compound, space group, system, functional, remark, top zone-centre optical mode [cm⁻¹]
KRbS, "P63/mmc, No. 194", -, MACE-MPA-0 (machine-learned potential), without LO-TO splitting, 167
AgNCO, Cmcm, "+1.6% biaxial strain in the (010) plane, other dimensions held", MACE-MPA-0+D3(BJ) (machine-learned potential), without LO-TO splitting, 2027
CdRh2Al, Fm-3m, on the lattice of CdRh2In, DFT-PBEsol, without LO-TO splitting, 202
CsKPdH2, I4mm, -, DFT-r2SCAN, without LO-TO splitting, 1692